At the LC-ωPBE-D3(BJ)/SMD//B3LYP-D4 level, Ge-Si bond breaking by H2O, with assistance from NH3, in the water-solvated Ge(SiH3)(OH)2-SiH3 cluster model of SiGe (3 additional explicit water molecules, 1 M etchant, associative mechanism) (remark: this method missed its lab check; ωB97M-V's barriers for Ge and SiGe are far above those from measured etch rates) shows an effective activation Gibbs energy at 25 °C (maximum rise above the lowest preceding minimum, reactants included) of 117.7 kJ/mol and a log10 of the reaction rate per bond in 1/s from the Eyring equation at 25 °C with 1 M etchant of -7.8.
According to HSE06, a lanthanum–oxygen divacancy in A-La2O3 (charge -2, spin 1/2, on the O site with 4 La at a mean 2.39 Å, about Cs symmetry, nucleus: O with 6 La at 2.61 to 2.81 Å, 6.52 Å from the atom with the most spin, mean of 2 alike) has a spin-up minus spin-down p occupation in the atom's PAW sphere of 0.005 electrons.
At the PBEsol level, polar o-ZrO2 with 3.12% of the cations replaced by Sr and 1.56% of the O sites left vacant as compensation ((111) film under +1% biaxial strain, one quasirandom Zr31SrO63 supercell, lowest of the unconstrained polarization-reversal paths found, 32 f.u. reversed) (remark: not checked against measurements) shows an activation barrier for ferroelectric switching of 23.4 meV per formula unit.
At the transition-state theory on r2SCAN+rVV10 level, tetrakis(tert-butoxo)hafnium adsorbed on amorphous HfO2 with 6.7 OH/nm² (2.39 nm² surface unit cell) (remark: not checked against measurements; one patch of a glass that a learned potential made) shows an Arrhenius activation energy of molecular desorption at 250 °C of 2.39 eV, a log10 A (s⁻¹), molecular desorption, 250 °C of 25.4, a common logarithm of k_des in s⁻¹ for the molecularly adsorbed species leaving intact at 150 °C of -3.1, a common logarithm of k_des in s⁻¹ for the molecularly adsorbed species leaving intact at 250 °C of 2.4, a common logarithm of k_des in s⁻¹ for the molecularly adsorbed species leaving intact at 350 °C of 6.1 and a common logarithm of k_des in s⁻¹ for the molecularly adsorbed species leaving intact at 450 °C of 8.7.